GaAlN2 (Pmn21) was studied in GGA-PBEsol, where its volume equals 10.9 Å3/atom.

rhombohedral GeTe ((0001) in-plane biaxial strain of -1.6%) was studied in GGA-PBEsol, where its lowest Γ-point phonon frequency excluding acoustic modes (imaginary reported as negative) equals 92.54 1/cm.

Within PET-OMAD-S (machine-learned potential), zinc-blende AlP (F-43m) (remark: without LO-TO splitting) is found to have a top zone-centre optical mode of 432 1/cm. As measured, it has a zone-centre TO phonon of 54.62 meV (zincblende, 300 K).

Within RPBE, hexagonal WGe (P6̄m2, hexagonal) is found to have a density of states within about 0.2 eV of the Fermi energy of 0.302 states/eV per atom and a Fermi-surface average of v_F of 4.727 10⁵ m/s.